formula	space group	method	result
CrSCl	R3m, no. 160	r2SCAN+rVV10	electron effective mass for density of states calculations 2.3 m₀; conduction band effective density of states Nc at 300 K 8.9e+19 cm^-3; spacing of the two lowest conduction bands in the spin channel of the CBM 0.47 eV; spin splitting between the conduction band edges 0.27 eV; hole eff. mass 3.6 m₀; effective hole mass for density of states calculations 6.9 m₀
Ag2AlF5	Cmcm	DFT (r2SCAN)	electron effective mass for density of states calculations 0.55 m₀; conduction band effective density of states Nc at 300 K 1e+19 cm^-3; energy difference between the first and second conduction bands 2.46 eV; hole eff. mass 17 m₀; effective hole mass for density of states calculations 23 m₀; hole effective density of states (Nv) at 300 K 2.7e+21 cm^-3
Sr2TaWO6	Fm-3m, no. 225	r2SCAN+U	electron effective mass for density of states calculations 1.4 m₀; conduction band effective density of states Nc at 300 K 4e+19 cm^-3; spacing of the two lowest conduction bands in the spin channel of the CBM 0.86 eV; hole eff. mass 1.4 m₀; effective hole mass for density of states calculations 2.9 m₀; hole effective density of states (Nv) at 300 K 1.3e+20 cm^-3
(NH4)2NbOF5	C2/c, no. 15	r2SCAN+rVV10	electron effective mass for density of states calculations 15 m₀; conduction band effective density of states Nc at 300 K 1.5e+21 cm^-3; energy difference between the first and second conduction bands 0.00 eV; effective hole mass for density of states calculations 35 m₀; hole effective density of states (Nv) at 300 K 5.3e+21 cm^-3; energy separation ΔE to the next valence band 0.00 eV